Computed values

amorphous In-Ga-O with In:Ga = 1:1, Ga atom (bonded to 4 O; to 5 O without the defect; 3.95 Å from the defect) at interstitial H (charge -1; as a hydroxyl; nearest metals Ga at 2.3 Å, Ga at 2.6 Å, In at 2.6 Å, Ga at 2.7 Å and In at 2.7 Å); r²SCAN (remark: such values missed their lab check; a learned potential made the glass; metals trap two of the electrons, and in HSE06 such forms are almost never as stable as charge +1; includes a lasting rearrangement of the glass); ⁷¹Ga QCC (C_Q) -20.3 MHz; asymmetry ηQ of the quadrupole coupling tensor 0.75
amorphous Ga-Zn oxide (Ga:Zn = 5:1), Ga atom (bonded to 4 O; 3.15 Å from the defect) at interstitial H (charge +1; as a hydroxyl; nearest metals Ga at 2.3 Å, Ga at 2.4 Å, Ga at 2.7 Å, Ga at 2.9 Å and Ga at 3.1 Å); LAK on r2SCAN geometries (remark: such values missed their lab check; a learned potential made the glass); ⁷¹Ga QCC (C_Q) 17.4 MHz
amorphous Ga-Zn-O with Ga:Zn = 2:1, Ga atom (bonded to 4 O; 3.84 Å from the defect) (the lower in coupling of 2 such) at an O vacancy with one H 2.5 Å away (charge -1; as H on metal; the missing O was bonded to 2 Ga and 2 Zn; the metals nearest to the vacant site are Zn at 1.6 Å, Ga at 2.1 Å, Ga at 2.2 Å, Zn at 2.4 Å and Ga at 3.6 Å); LAK on r2SCAN geometries (remark: such values missed their lab check; a learned potential made the glass; metals trap two of the electrons; the sign means little, as η is near 1); ⁷¹Ga QCC (C_Q) -10.5 MHz
amorphous 1:4:1 indium-gallium-zinc oxide, Ga atom (bonded to 5 O; 2.37 Å from the defect) at interstitial H (charge -1; as a hydroxyl; nearest metals Ga at 2.4 Å, Zn at 2.5 Å, Ga at 2.8 Å, In at 2.8 Å and Zn at 3.0 Å); r²SCAN (remark: such values missed their lab check; a learned potential made the glass; metals trap two of the electrons, and in HSE06 such forms are almost never as stable as charge +1); ⁷¹Ga QCC (C_Q) 15.4 MHz; asymmetry ηQ of the quadrupole coupling tensor 0.23
glassy InGaZnO4, Ga atom (bonded to 4 O; 3.54 Å from the defect) at interstitial H (charge +1; as a hydroxyl; nearest metals Ga at 2.6 Å, In at 2.7 Å, In at 2.7 Å, Ga at 3.0 Å and Zn at 3.4 Å); HSE06 on r2SCAN geometries (remark: such values missed their lab check; a learned potential made the glass; includes a lasting rearrangement of the glass); ⁷¹Ga QCC (C_Q) -9.4 MHz
amorphous In-Ga-O with In:Ga = 1:2, Ga atom (bonded to 4 O at 1.82 to 1.87 Å), quenched structure 6, no defects; LAK on r2SCAN geometries (remark: such values missed their lab check; a learned potential made the glass); ⁷¹Ga QCC (C_Q) -19.2 MHz
amorphous In-Ga-Zn oxide (In:Ga:Zn = 1:1:2), Ga atom (bonded to 4 O; 2.32 Å from the defect) at an O vacancy (charge +2; the missing O was bonded to 1 In, 1 Ga and 1 Zn; nearest metals In at 2.2 Å, Ga at 2.3 Å, Zn at 2.4 Å, Zn at 3.2 Å and Zn at 3.3 Å); HSE06 on r2SCAN geometries (remark: such values missed their lab check; a learned potential made the glass); ⁷¹Ga QCC (C_Q) 39.6 MHz
amorphous In-Ga-Zn oxide (In:Ga:Zn = 3:2:1), Ga atom (bonded to 4 O; 3.86 Å from the defect) at an O vacancy with one H 2.3 Å away (charge -1; as H on metal; the missing O was bonded to 2 In and 2 Ga; the metals nearest to the vacant site are In at 1.8 Å, Ga at 2.2 Å, In at 2.4 Å, Ga at 2.4 Å and In at 2.8 Å); LAK on r2SCAN geometries (remark: such values missed their lab check; a learned potential made the glass; metals trap two of the electrons, and in HSE06 such forms are almost never as stable as charge +1); ⁷¹Ga QCC (C_Q) -15.5 MHz
amorphous 1:3:6 indium-gallium-zinc oxide, Ga atom (bonded to 4 O; 3.54 Å from the defect) at an O vacancy with one H 3.7 Å away (charge -1; as H on metal; the missing O was bonded to 1 Ga and 3 Zn; the metals nearest to the vacant site are Ga at 1.3 Å, Ga at 1.7 Å, Zn at 2.3 Å, Zn at 3.3 Å and Zn at 3.4 Å); r²SCAN (remark: such values missed their lab check; a learned potential made the glass; metals trap two of the electrons, and in HSE06 such forms are almost never as stable as charge +1; the sign means little, as η is near 1); ⁷¹Ga QCC (C_Q) -13.7 MHz; asymmetry ηQ of the quadrupole coupling tensor 0.92
glassy Ga2O3, Ga atom (bonded to 4 O; 3.39 Å from the defect) (the higher in coupling of 2 such) at interstitial H (charge -1; as a hydroxyl; nearest metals Ga at 2.4 Å, Ga at 2.6 Å, Ga at 3.0 Å, Ga at 3.4 Å and Ga at 3.4 Å); r²SCAN (remark: such values missed their lab check; a learned potential made the glass; metals trap two of the electrons; includes a lasting rearrangement of the glass); ⁷¹Ga QCC (C_Q) -15.0 MHz; asymmetry ηQ of the quadrupole coupling tensor 0.16
amorphous In-Ga-O with In:Ga = 1:5, Ga atom (bonded to 4 O and 1 H; to 5 O without the defect; 1.75 Å from the defect) at an O vacancy holding one H (charge -1; as H on metal; the missing O was bonded to 3 Ga; nearest metals Ga at 1.7 Å, Ga at 1.8 Å, Ga at 2.2 Å, In at 3.2 Å and Ga at 3.4 Å); r²SCAN (remark: such values missed their lab check; a learned potential made the glass; metals trap two of the electrons, and in HSE06 such forms are almost never as stable as charge +1); ⁷¹Ga QCC (C_Q) 7.4 MHz; asymmetry ηQ of the quadrupole coupling tensor 0.22
amorphous 1:2:1 indium-gallium-zinc oxide, Ga atom (bonded to 4 O and 1 H; to 4 O without the defect; 1.75 Å from the defect) at an O vacancy with one H 3.9 Å away (charge -1; as H on metal; the missing O was bonded to 1 In, 2 Ga and 1 Zn; the metals nearest to the vacant site are Ga at 1.8 Å, In at 2.0 Å, In at 2.2 Å, Zn at 2.5 Å and In at 3.2 Å); LAK on r2SCAN geometries (remark: such values missed their lab check; a learned potential made the glass; the structure isn't a minimum in HSE06; metals trap two of the electrons, and in HSE06 such forms are almost never as stable as charge +1); ⁷¹Ga QCC (C_Q) 11.8 MHz
amorphous 2:3:1 indium-gallium-zinc oxide, Ga atom (bonded to 4 O; to 5 O without the defect; 2.97 Å from the defect) at an O vacancy (charge 0; the missing O was bonded to 2 Ga and 1 Zn; nearest metals Ga at 1.5 Å, Zn at 1.8 Å, In at 2.5 Å, Ga at 3.0 Å and Zn at 3.2 Å); LAK on r2SCAN geometries (remark: such values missed their lab check; a learned potential made the glass); ⁷¹Ga QCC (C_Q) 20.2 MHz
amorphous 2:1:2 indium-gallium-zinc oxide, Ga atom (bonded to 4 O at 1.83 to 1.90 Å), quenched structure 6, no defects; r2SCAN with semicore states (remark: such values missed their lab check; a learned potential made the glass); ⁷¹Ga QCC (C_Q) 19.9 MHz
amorphous In-Ga-O with In:Ga = 2:1, Ga atom (bonded to 4 O at 1.81 to 1.87 Å), quenched structure 6, no defects; LAK on r2SCAN geometries (remark: such values missed their lab check; a learned potential made the glass); ⁷¹Ga QCC (C_Q) 15.1 MHz
amorphous Ga-Zn-O with Ga:Zn = 1:1, Ga atom (bonded to 4 O at 1.83 to 1.88 Å) (the higher in coupling of 2 such), quenched structure 8, no defects; r2SCAN with semicore states (remark: such values missed their lab check; a learned potential made the glass); ⁷¹Ga QCC (C_Q) 14.6 MHz
amorphous Ga-Zn-O with Ga:Zn = 1:5, Ga atom (with a share of the trapped electrons; neighbours O at 1.89, 1.90 and 1.90 Å; nearest metal Zn at 2.42 Å; 1.62 Å from the defect) at an O vacancy (charge 0; the missing O was bonded to 1 Ga and 3 Zn; nearest metals Zn at 1.6 Å, Ga at 1.6 Å, Zn at 2.4 Å, Zn at 2.4 Å and Ga at 3.2 Å); HSE06 on r2SCAN geometries (remark: such values missed their lab check; a learned potential made the glass); ⁷¹Ga QCC (C_Q) -23.9 MHz; asymmetry ηQ of the quadrupole coupling tensor 0.61
amorphous In-Ga-Zn oxide (In:Ga:Zn = 2:1:1), Ga atom (bonded to 4 O at 1.81 to 1.86 Å), defect-free, quenched sample 8; r2SCAN with semicore states (remark: such values missed their lab check; a learned potential made the glass); ⁷¹Ga QCC (C_Q) 21.9 MHz